amorphous Hf17Ti13Zr3.3O66.7 by r2SCAN+rVV10 (remark: a learned potential made the glass) → harmonic heat capacity (500 K) 0.439 J/(g K), harmonic heat capacity (600 K) 0.455 J/(g K)
amorphous Ni7W3 by DFT (r2SCAN) (remark: a learned potential made the glass; some cells are partly ordered) → density 13.1 g/cm³
amorphous Fe71B19Ti10 by DFT (r2SCAN) (remark: a learned potential made the glass) → density 6.996 g/cm³, mean coordination 12.135, mean bond length 2.503 Å, formation energy -0.032 eV/atom
amorphous bismuth zirconium oxide (Bi0.5Zr0.5O1.75) by r2SCAN+rVV10 (remark: a learned potential made the glass; the cells have voids) → mean Born charge (Bi) 4.08 e, mean Born charge (O) -2.66 e, mean Born charge (Zr) 5.18 e
amorphous GeO2, P on O's site, mean over sites by hybrid DFT (HSE06) (remark: this method failed its lab check; a learned potential made the glass) → transition level above valence band (+1/0) 3.43 eV, transition level below conduction band (+1/0) 1.80 eV, transition level above valence band (0/-1) 3.85 eV, transition level below conduction band (0/-1) 1.38 eV, transition level above valence band (+1/-1) 3.64 eV, transition level below conduction band (+1/-1) 1.59 eV
amorphous CoNbP (atomic ratio Co:Nb:P = 71:12:17) by DFT (r2SCAN) (remark: a learned potential made the glass) → harmonic heat capacity (100 K) 0.225 J/(g K), harmonic heat capacity (150 K) 0.306 J/(g K), harmonic heat capacity (200 K) 0.349 J/(g K), harmonic heat capacity (250 K) 0.374 J/(g K), harmonic heat capacity (300 K) 0.389 J/(g K), harmonic heat capacity (400 K) 0.405 J/(g K)
amorphous C:H (51 at.% C and 49 at.% H, 1.513 g/cc) by r2SCAN+rVV10 (remark: a learned potential made the glass) → Cahill-Pohl minimum thermal conductivity at 300 K 1.6 W/(m K), Cahill-Pohl minimum thermal conductivity at high temperature 2.1 W/(m K), longitudinal speed of sound 7.08 km/s, transverse speed of sound 3.58 km/s
amorphous AsTe (atomic ratio As:Te = 19:81) by r2SCAN+rVV10 (remark: a learned potential made the glass; its conductivities tend to be high) → Cahill-Pohl minimum thermal conductivity at 300 K 0.22 W/(m K), Cahill-Pohl minimum thermal conductivity at high temperature 0.23 W/(m K), longitudinal speed of sound 2.10 km/s, transverse speed of sound 1.12 km/s
amorphous Al2O3, Ti interstitial defect, site-to-site average by hybrid DFT (HSE06) (remark: this method failed its lab check; a learned potential made the glass) → effective correlation energy U (charge +2) 1.13 eV, effective correlation energy U (charge +1) 0.46 eV
amorphous SbTeSe (atomic ratio Sb:Te:Se = 28:10:62) by r2SCAN+rVV10 (remark: a learned potential made the glass) → static dielectric constant 27.0
amorphous CoHfNb (atomic ratio Co:Hf:Nb = 78:14:8) by DFT (r2SCAN) (remark: a learned potential made the glass; this method failed its lab check) → vibrational thermal conductivity at 300 K 0.65 W/(m K)
amorphous Zn25.1Ga14.1Hf4.8O55.9 by r2SCAN+rVV10 (remark: a learned potential made the glass) → density 6.126 g/cm³, Young's modulus 107.054 GPa, mean coordination of the cations 4.612, mean bond length 1.978 Å, formation energy -2.024 eV/atom
amorphous Zr18.6Ti10.1Nb3.9O67.3 by DFT (r2SCAN) (remark: a learned potential made the glass) → static dielectric constant 25.327
amorphous BCN:H (27 at.% B, 23 at.% C, 19 at.% N and 31 at.% H, 2.721 g/cc) by r2SCAN+rVV10 (remark: a learned potential made the glass; the glass is under strong stress) → electronic dielectric constant 5.64, static dielectric constant 8.24
amorphous Ga28Zn15.1O57 by r2SCAN+rVV10 (remark: a learned potential made the glass; this method failed its lab check; its conductivities tend to be low) → Allen-Feldman thermal conductivity at 300 K 0.832 W/(m K), thermal diffusivity at 300 K 0.321 mm²/s
amorphous Al32.9Lu4.8Si2O60.4 by r2SCAN+rVV10 (remark: a learned potential made the glass) → Cahill-Pohl minimum thermal conductivity at 300 K 1.3 W/(m K), Cahill-Pohl minimum thermal conductivity at high temperature 1.6 W/(m K), longitudinal speed of sound 6.72 km/s, transverse speed of sound 3.75 km/s
amorphous Ti30.6Sr4.2O65.3 by r2SCAN+rVV10 (remark: a learned potential made the glass) → mean Born charge (O) -2.60 e, mean Born charge (Sr) 2.75 e, mean Born charge (Ti) 5.18 e
amorphous Al60Zr40 oxide by r2SCAN+rVV10 (remark: a learned potential made the glass) → electronic dielectric constant 3.64, static dielectric constant 14.6
amorphous GeAsSeS (atomic ratio Ge:As:Se:S = 23:34:23.6:19.4) by a learned potential → density 3.972 g/cm³, number density 35.671 atoms/nm³, mean coordination 2.806
amorphous Hf–Al–Si–O–N (16.6 at.% Hf, 15.8 at.% Al, 8.1 at.% Si, 32.8 at.% O and 26.8 at.% N) by r2SCAN+rVV10 (remark: a learned potential made the glass) → mean Born charge (Al) 2.91 e, mean Born charge (Hf) 4.58 e, mean Born charge (N) -2.74 e, mean Born charge (O) -2.29 e, mean Born charge (Si) 3.29 e
amorphous SnSiTe (atomic ratio Sn:Si:Te = 15:46:39) by r2SCAN+rVV10 (remark: a learned potential made the glass; its conductivities tend to be high) → Cahill-Pohl minimum thermal conductivity at 300 K 0.38 W/(m K), Cahill-Pohl minimum thermal conductivity at high temperature 0.39 W/(m K), longitudinal speed of sound 3.16 km/s, transverse speed of sound 1.77 km/s
amorphous GeSiTeSe (atomic ratio Ge:Si:Te:Se = 29:24:31:16) by r2SCAN+rVV10 (remark: a learned potential made the glass; this method failed its lab check; its conductivities tend to be low) → Allen-Feldman thermal conductivity (600 K) 0.166 W/(m K)
amorphous WNb (atomic ratio W:Nb = 64:36) by DFT (r2SCAN) (remark: a learned potential made the glass; some cells are partly ordered; this method failed its lab check) → total thermal conductivity (600 K) 12.7 W/(m K)
amorphous Si–B–Al–O–N (26.4 at.% Si, 7.4 at.% B, 3.4 at.% Al, 50.2 at.% O and 12.6 at.% N) by r2SCAN+rVV10 (remark: a learned potential made the glass) → electronic dielectric constant 2.44, static dielectric constant 4.59